Computed values

1. NaO8Rb2 in C2/m: DFT-r2SCAN mean atomic volume 17.2 Å3/atom
2. AcTiO2N in P21: DFT-r2SCAN nearest-neighbour bond length d(Ti–N) 1.84 Å, nearest-neighbour bond length d(Ti–O) 1.99 Å, nearest-neighbour bond length d(Ac–O) 2.56 Å
3. I4NaO12Y in Cc: r²SCAN+rVV10 electron band mass 4.30 m_0
4. DyInPt2 in P63/mmc: DFT-r2SCAN interband contribution to ε_2 at 0.5 eV 92, interband contribution to ε_2 at 0.75 eV 50, interband contribution to ε_2 at 1 eV 29, interband contribution to ε_2 at 1.25 eV 21, interband contribution to ε_2 at 1.5 eV 17, interband contribution to ε_2 at 2 eV 13
5. Co2GeHf in Fm-3m: DFT-r2SCAN interband contribution to ε_2 at 0.5 eV 7.7, interband contribution to ε_2 at 0.75 eV 6.0, interband contribution to ε_2 at 1 eV 6.2, interband contribution to ε_2 at 1.25 eV 8.5, interband contribution to ε_2 at 1.5 eV 8.6, interband contribution to ε_2 at 2 eV 13
6. Ca4O9V2 in P-3c1: DFT-HSE06 calculated smallest direct gap 3.68 eV, calculated E_gap with SO coupling 3.65 eV
7. Pb2GeCl6 in P21/c: r²SCAN+rVV10 mean atoms-in-molecules (AIM) basin volume for Pb 23.1 Å3, mean atoms-in-molecules (AIM) basin volume for Ge 15.6 Å3, mean atoms-in-molecules (AIM) basin volume for Cl 28.7 Å3
8. C5H8LiNO4 in P1: r²SCAN+rVV10 shifted to the HSE06 gap refractive index at 589 nm at 27° to the c axis 1.59, index of refraction at 589 nm for light polarized almost perpendicular to the ac-plane 1.62, refractive index at 589 nm for light polarized at 10° to a 1.66
9. Bi4GaPd15 in P4/mmm: DFT-r2SCAN occupation n_4d per Pd atom 9.3, E_F-referenced center of mass of the occupied Pd 4d partial DOS -2.95 eV, occupation n_4s per Ga atom 1.3, E_F-referenced center of mass of the occupied Ga 4s partial DOS -6.65 eV, occupation n_4p per Ga atom 1.9, E_F-referenced center of mass of the occupied Ga 4p partial DOS -4.12 eV
10. C8H9F8N4NiSb in P4/nmm: r²SCAN+rVV10 occupation n_2p per C atom 2.4, normalized first moment of the occupied C 2p projected density of states about the VBM -5.44 eV, occupation n_2p per N atom 3.2, normalized first moment of the occupied N 2p projected density of states about the VBM -5.00 eV, occupation n_1s per H atom 0.6, normalized first moment of the occupied H 1s projected density of states about the VBM -6.49 eV
11. Ga3PdSc3 in C2/m: DFT-r2SCAN volume-normalised absorption cross-section of a small spherical particle in water over 400–700 nm 22 μm²/μm³, volume-normalised absorption cross-section of a small spherical particle in water over 700–1350 nm 5.9 μm²/μm³
12. AgAu2Ca2 in P4/mbm: DFT-r2SCAN interband contribution to ε_2 at 0.5 eV 24, interband contribution to ε_2 at 0.75 eV 28, interband contribution to ε_2 at 1 eV 35, interband contribution to ε_2 at 1.25 eV 37, interband contribution to ε_2 at 1.5 eV 25, interband contribution to ε_2 at 2 eV 11
13. C12H10BiCl3N2 in P-1: r²SCAN+rVV10 nearest-neighbour bond length d(H–C) 1.08 Å, nearest-neighbour bond length d(N–C) 1.34 Å, C–C nearest-neighbor distance 1.35 Å, nearest-neighbour bond length d(N–Bi) 2.53 Å, nearest-neighbour bond length d(Bi–Cl) 2.56 Å, nearest-neighbour bond length d(H–Cl) 2.56 Å
14. Mg11Mn2O13 in Immm: r²SCAN+U separation of the two highest valence bands in the VBM spin channel 0.00 eV
15. Fe3Te3O9(TeO3) in P21/c: r²SCAN+U calculated smallest direct gap 1.47 eV, calculated E_gap with SO coupling 1.46 eV
16. IrLaNiY in Amm2: DFT-r2SCAN mean atomic volume 22.1 Å3/atom
17. AuClO3Se in P-1: r²SCAN+rVV10 rate of change of the band gap with pressure -44.2 meV/GPa, calculated band gap volume deformation potential 0.95 eV, calculated derivative of the smallest direct gap with respect to ln V 0.41 eV, bulk modulus B 21.6 GPa
18. Ti2TaSi2 in P4/mbm: DFT-r2SCAN bulk modulus K 175 GPa
19. Al2CuPd in P4/mmm: DFT-r2SCAN bulk modulus K 155 GPa
20. Br2FGd in P63/mmc: DFT-HSE06 calculated energy gap 4.70 eV
21. Co6SbSc12 in Im-3: DFT-r2SCAN EFG V_zz (Sc) -2.53 ×10²¹ V/m², electric field gradient asymmetry η at the scandium nucleus 0.19, magnitude of e²qQ/h at the Sc site 13.4 MHz, position of the highest-frequency peak in the scandium NQR spectrum 2.87 MHz, EFG V_zz (Co) 5.98 ×10²¹ V/m², electric field gradient asymmetry η at the cobalt nucleus 0.72
22. Sc4Pd15Bi in P4/mmm: DFT-r2SCAN interband contribution to ε_2 at 3 eV 13, interband contribution to ε_2 at 5 eV 7.2
23. C2CuSZr4 in P-6m2: DFT-r2SCAN spontaneous magnetization 0.067 T, electron spin polarisation at ε_F 26 %
24. CuSb3Ti2 in P-4m2: DFT-r2SCAN (remark: metallic, and in good metals electrons carry most of the heat) Pugh ratio (K/G) 1.87, speed of sound (longitudinal) 4.85 km s⁻¹, speed of sound (transverse waves) 2.71 km s⁻¹, average sound velocity 3.02 km s⁻¹, Debye characteristic temperature 332 K, κ_min 0.78 W m⁻¹ K⁻¹
25. Li2Tl2MgF6 in R-3m: DFT-r2SCAN nearest-neighbour bond length d(Li–F) 1.78 Å, nearest-neighbour bond length d(Mg–F) 2.00 Å, nearest-neighbour bond length d(Tl–F) 2.74 Å
26. MgO20P4V4 in P1: r²SCAN+U mean atomic volume 11.4 Å3/atom
27. CdCl2F2In2 in C2/m: r²SCAN+rVV10 mean atoms-in-molecules (AIM) basin volume for Cd 14.9 Å3, mean atoms-in-molecules (AIM) basin volume for In 29.3 Å3, mean atoms-in-molecules (AIM) basin volume for Cl 29.1 Å3, mean atoms-in-molecules (AIM) basin volume for F 13.8 Å3
28. AlGeRu2 in Pmma: DFT-r2SCAN interband contribution to ε_2 at 0.5 eV 27, interband contribution to ε_2 at 0.75 eV 8.2, interband contribution to ε_2 at 1 eV 3.9, interband contribution to ε_2 at 1.25 eV 2.4, interband contribution to ε_2 at 1.5 eV 2.3, interband contribution to ε_2 at 2 eV 6.2
29. Ba3NbO6 in P1: DFT-r2SCAN electron band mass 8.30 m_0
30. Y2AgC in R-3m: DFT-r2SCAN mean atomic volume 21.2 Å3/atom
31. C5H5AuClNO in P-1: r²SCAN+rVV10 calculated min. direct gap (incl. SOC) 2.11 eV
32. lithium hexafluorogermanate (Li2GeF6) in P321: r²SCAN + SOC spin splitting ΔE_VB 13 meV, spin-splitting energy ΔE (CB) 0.00 meV